Ca2SnO4 in Pbam | G0W0 with the Bethe-Salpeter equation (from r²SCAN) | calculated G0W0+BSE optical gap 4.83 eV | energy of the lowest-lying direct excitonic state at the G₀W₀+BSE level 4.86 eV | calculated E$_b$ of the optical-gap exciton 0.35 eV; vs measured: band gap = 5.05 eV
D022 TiAl$_3$, spin-orbit: if heavy | anisotropic Eliashberg theory in r²SCAN | anisotropic Eliashberg T$_c$ (r2SCAN, with any spin-orbit correction) 0.0 K
stannite CuZn$_2$GaSe$_4$ in I-42m | r²SCAN+rVV10 with independent particles and HSE06's gap, where absorption reaches 1 per μm | photon energy at which the absorption coefficient reaches 1 μm⁻¹ 1.93 eV
(100)-oriented cubic Zr$_4$BN$_3$ surface in Pm-3m | DFT-r2SCAN | surface energy per unit area 1.56 J m⁻²
hexagonal Sc-Ru-Al compound Sc$_2$RuAl$_3$ in P6$_3$/mmc | DFT-r2SCAN | energy width of the hyperbolic regime 0.00 eV | C* (CIE L*C*h) 4 | color coordinate L* 79 | colour coordinate a* 1 | CIE 1976 colour parameter b* 4 | smallest principal value of ħω_p 2.28 eV
tetragonal ordered CdTe$_{0.5}$Se$_{0.25}$S$_{0.25}$ in I-42m | strained cells' levels (r²SCAN, without spin-orbit coupling) | CBM deformation potential E$_{def}$ 3.9 eV
perovskite GdVO$_3$ | DFT-r2SCAN | density 7.40 g/cm^3 | energy above the convex hull of competing phases -64 meV/atom | cohesive energy 6.69 eV/atom; vs measured: density = 7.41 g/cm³ (perovskite, from unit-cell volume)
Ac3Mg2Zn9 in Immm | r²SCAN+rVV10, with independent particles | k (film, λ = 365 nm) 3.20 | film refractive index at 365 nm 1.75
cubic Ca$_3$Al$_2$Si$_3$O$_{12}$ in Ia-3d | DFT-r2SCAN | ε$_∞$ 3.05 | lowest optical phonon frequency at Γ 153 cm-1 | maximum zone-center phonon frequency with LO-TO splitting 1008 cm-1 | mean wavenumber of the polar vibrational modes 309 cm-1
monoclinic CuTaO$_3$ (copper tantalum oxide) in C2/m | DFT-HSE06 | κ$_L$ along the highest-κ$_L$ direction (BTE, HSE06, 300 K) 6.95 W/m-K | increase in lattice thermal conductivity on isotopic purification at 300 K (HSE06) 0.23 %
orthorhombic Mg-Pd-Ga compound Mg$_2$Pd$_2$Ga in Immm | DFT-r2SCAN | ΔE$_f$ -0.62 eV/atom
orthorhombic LiCrGeO$_4$ in Imma, temperature: 300 | Boltzmann equation in PET-OMat, on a structure that the potential relaxed and DFT didn't (remark: without scattering by spins) | b-axis lattice thermal conductivity at 300 K (machine-learned interatomic potential, phonon BTE) 17.72 W/m-K | lattice thermal conductivity along the c axis at 300 K (BTE, MLIP) 20.24 W/m-K
orthorhombic Dy$_3$GaS$_6$ (dysprosium gallium sulfide) in Cmc2$_1$ | AMSET (on r²SCAN's bands) | electron mobility in the photodiode 19.8 cm²/(V s) | μ$_p$ in the photodiode 20.9 cm²/(V s)
Hf2AgN in Cmcm | DFT-HSE06 | mean atomic volume 15.8 Å3/atom
(012)-oriented orthorhombic Fe-Pb compound Fe$_3$Pb surface in Pmmn | DFT-r2SCAN | electron work function 4.25 eV
monoclinic ordered CuAlTe$_{0.5}$Se$_{1.5}$ in C2 | DFT-r2SCAN | mean atomic volume 22.9 Å3/atom